Simulation summary

r2SCAN+DMFT at 600 K with a fixed double counting predicts that Mn2CoGa (Imm2) has a resistivity's change with a tenth of the assumed scattering rate of 2 %, a paramagnet's power factor at 600 K by DMFT of 0.1 μW/(cm K²) and a paramagnet's electronic thermal conductivity at 600 K by DMFT of 8.1 W/(m K).